Simulation summary

According to mBEEF, ordered Sn₀.₅Si₀.₅C₃ (space group Amm2, No. 38) (-1% uniaxial strain along [010]) (remark: doubtful: the k-mesh, or the interpolation on it, may be too coarse) has a reflectivity R(λ = 589 nm) of 16.64 %, a refractive index at a wavelength of 589 nm of 1.581 and an optical constant k at λ = 589 nm of 0.962.

At the LC-ωPBE level, Cu₂MgSiSSe₃ (space group Cm, No. 8) shows a reflectivity R(λ = 589 nm) of 11.73 %, a refractive index at a wavelength of 589 nm of 2.042, an optical constant k at λ = 589 nm of 0.000, a refractive index at a wavelength of 193 nm of 2.410 and an optical constant k at λ = 193 nm of 0.000.

At the LAK level, TiSe (space group Pnma) (-2.4% biaxial strain in the (001) plane) shows a reflectivity R(λ = 589 nm) of 47.10 %, a refractive index at a wavelength of 589 nm of 2.868, an optical constant k at λ = 589 nm of 2.593, a refractive index at a wavelength of 193 nm of 2.277 and an optical constant k at λ = 193 nm of 2.031.

At the rev-vdW-DF2 level, PtNO₂F₆ (space group Cmmm, No. 65) (at 6 GPa) shows a reflectivity R(λ = 589 nm) of 15.90 %, a refractive index at a wavelength of 589 nm of 2.142, an optical constant k at λ = 589 nm of 0.562, a refractive index at a wavelength of 193 nm of 2.353 and an optical constant k at λ = 193 nm of 0.848.

At the LAK level, BaBiO₃ (space group Pm3̄m, No. 221) (at 2 GPa) shows a reflectivity R(λ = 589 nm) of 1.496 %, a refractive index at a wavelength of 589 nm of 1.252, an optical constant k at λ = 589 nm of 0.112, a refractive index at a wavelength of 193 nm of 2.322 and an optical constant k at λ = 193 nm of 0.785.

At the DFT-r2SCAN level, SnCd3SSe3 (space group I4mm) shows a reflectivity R(λ = 589 nm) of 39.70 %, a refractive index at a wavelength of 589 nm of 3.478, an optical constant k at λ = 589 nm of 1.737, a refractive index at a wavelength of 193 nm of 1.341 and an optical constant k at λ = 193 nm of 1.833.

According to DFT-PBEsol, InGa3NSb3 (space group P3m1) has a reflectivity R(λ = 589 nm) of 42.04 %, a refractive index at a wavelength of 589 nm of 4.366, an optical constant k at λ = 589 nm of 1.157, a refractive index at a wavelength of 193 nm of 0.954 and an optical constant k at λ = 193 nm of 2.175.

According to DFT-PBEsol, Pt2Co3Rh (space group Pmm2) has a reflectivity R(λ = 589 nm) of 72.35 %, a refractive index at a wavelength of 589 nm of 2.674, an optical constant k at λ = 589 nm of 5.019, a refractive index at a wavelength of 193 nm of 1.158 and an optical constant k at λ = 193 nm of 1.734.

At the DFT-PBEsol level, CdSiAs2 (space group Ama2) shows a reflectivity R(λ = 589 nm) of 37.67 %, a refractive index at a wavelength of 589 nm of 3.816, an optical constant k at λ = 589 nm of 1.138, a refractive index at a wavelength of 193 nm of 1.138 and an optical constant k at λ = 193 nm of 2.347.

At the DFT-PBEsol level, In₃B₂P₅ (space group P4/mmm, No. 123) shows a reflectivity R(λ = 589 nm) of 78.76 %, a refractive index at a wavelength of 589 nm of 2.538, an optical constant k at λ = 589 nm of 5.940, a refractive index at a wavelength of 193 nm of 0.577 and an optical constant k at λ = 193 nm of 2.250.

According to DFT-PBEsol, CaCu₂HfS₄ (space group I222, No. 23) (at 3 GPa) has a reflectivity R(λ = 589 nm) of 31.02 %, a refractive index at a wavelength of 589 nm of 3.030, an optical constant k at λ = 589 nm of 1.153, a refractive index at a wavelength of 193 nm of 1.669 and an optical constant k at λ = 193 nm of 1.957.

At the DFT-r2SCAN level, Ti₂NbMn₃ (space group P4/mmm, No. 123) shows a reflectivity R(λ = 589 nm) of 57.00 %, a refractive index at a wavelength of 193 nm of 0.738 and an optical constant k at λ = 193 nm of 2.667.